Computed values

compound, space group, functional, cell volume per atom [Å³/atom]
Co2Zr2TaN5, P-3m1, r2SCAN, 11.6